First-principles data

Ag2CdSiTeS3 (space group Cm), hole-type charge carriers; HSE06 + spin-orbit coupling; Seebeck coefficient (1e+18 cm⁻³ doping, 900 K) 704 μV/K; Seebeck coefficient (1e+19 cm⁻³ doping, 900 K) 506 μV/K; Seebeck coefficient (1e+20 cm⁻³ doping, 900 K) 309 μV/K; Seebeck coefficient (1e+21 cm⁻³ doping, 900 K) 122 μV/K